compound & symmetry & case & theory & remark & result & measured \\
\hline
AlBN₂ & Pm & -1.5% equibiaxial strain in (100) & PBEsol on HSE06 bands with spin–orbit coupling & doubtful & electron mobility μ⊥ (perpendicular to the strained plane, T = 300 K) 95.25 cm²/Vs & - \\
ordered In₀.₅Al₀.₅P & P-4m2 & +1% equibiaxial strain in (110) & PBEsol on HSE06 bands with spin–orbit coupling & doubtful & electron mobility μ⊥ (perpendicular to the strained plane, T = 300 K) 152.9 cm²/Vs & In0.5Al0.5P (alloy, F-43m): electron mobility = 400 cm²/(V s) (1e+17 carriers per cm³, 300 K, n-type, Se-doped) \\
GaAlBP3 & P3m1 & +1.5% biaxial strain in the (0001) plane & PBEsol on HSE06 bands with spin–orbit coupling & - & electron mobility μ⊥ (perpendicular to the strained plane, T = 300 K) 47.18 cm²/Vs; directionally averaged hole mobility at room temperature 331.7 cm²/Vs; in-plane averaged hole mobility μh (strained plane, T = 300 K) 428.0 cm²/Vs; μp normal to the strained plane at room temperature 139.2 cm²/Vs & - \\
chalcopyrite BeN₂Si & - & +0.75% equibiaxial strain in (100) & PBEsol on HSE06 bands with spin–orbit coupling & - & electron mobility μ⊥ (perpendicular to the strained plane, T = 300 K) 876.0 cm²/Vs; directionally averaged hole mobility at room temperature 72.13 cm²/Vs; in-plane averaged hole mobility μh (strained plane, T = 300 K) 69.81 cm²/Vs; μp normal to the strained plane at room temperature 76.77 cm²/Vs & - \\
pseudocubic Si3P4 & P-43m & -0.75% biaxial strain in the (110) plane & PBEsol on HSE06 bands with spin–orbit coupling & - & electron mobility μ⊥ (perpendicular to the strained plane, T = 300 K) 453.2 cm²/Vs; directionally averaged hole mobility at room temperature 182.5 cm²/Vs; in-plane averaged hole mobility μh (strained plane, T = 300 K) 219.2 cm²/Vs; μp normal to the strained plane at room temperature 108.9 cm²/Vs & - \\
ordered Ge₀.₂₅Si₀.₇₅ & P3m1 & +2.4% equibiaxial strain in (0001) & PBEsol on HSE06 bands with spin–orbit coupling & doubtful & electron mobility μ⊥ (perpendicular to the strained plane, T = 300 K) 173.0 cm²/Vs; directionally averaged hole mobility at room temperature 1979 cm²/Vs; in-plane averaged hole mobility μh (strained plane, T = 300 K) 2298 cm²/Vs; μp normal to the strained plane at room temperature 1343 cm²/Vs & - \\
Al₃AsNP & Imm2 & -2% equibiaxial strain in (001) & PBEsol on HSE06 bands with spin–orbit coupling & doubtful & electron mobility μ⊥ (perpendicular to the strained plane, T = 300 K) 1397 cm²/Vs & - \\